Formula	System	Theory	Remark	a<sub>iso</sub>(¹¹⁵In) [MHz]	Principal ¹¹⁵In hyperfine coupling constant of least magnitude [MHz]	¹¹⁵In A-tensor principal value (middle by absolute value) [MHz]	Principal value of A(¹¹⁵In) with the largest magnitude [MHz]
underdense amorphous InGaZnO<sub>4</sub> of density 5.24 g/cm³	In atom (neighbours O at 2.10, 2.14, 2.16, 2.18 and 2.18 Å; nearest metal Ga at 3.36 Å; 3.1 Å from the defect) at interstitial H (charge 0; as H on metal; nearest metals In at 2.3 Å, Ga at 3.1 Å, In at 3.1 Å, Zn at 3.2 Å and In at 3.2 Å)	DFT (r2SCAN)	a learned potential made the glass; this method's Ga and In couplings were 30 to 70% too small in two measured radicals; the isotropic part lacks core polarization; this form is never the stable one in HSE06	-44.6	-43.5	-44.9	-45.4